Computed values

technetium platinum boride Tc4Pt5B (space group R3m, no. 160) by r²SCAN => enthalpy of formation -0.14 eV per atom